Simulation summary

[Boltzmann equation in the hybrid HSE06] Cu₂ZnGeTe₃S (Cm), temperature: 300: HSE06-BTE ⟨κl⟩ at room temperature = 5.49 W/mK, κL along the lowest-κ direction at room temperature (HSE06, BTE) = 4.79 W/mK, κL anisotropy (max/min) at room temperature from the HSE06 phonon BTE = 1.24, average phonon linewidth-to-frequency ratio at room temperature from the Boltzmann transport equation with HSE06 = 1.72 %, κC/(κP + κC) at room temperature (phonon BTE, HSE06) = 1.43 %
[r2SCAN meta-GGA] Sc₆Se₂S (P2₁/c), (110) facet: surface formation energy = 1.07 J m-2